| compound | space group | system | functional | volume [Å³ per atom] |
|---|---|---|---|---|
| InGa2AlAs4 | R3m | -1% uniaxial strain parallel to [0001] | PET-MAD-S 1.6 (machine-learned potential) | 24.1 |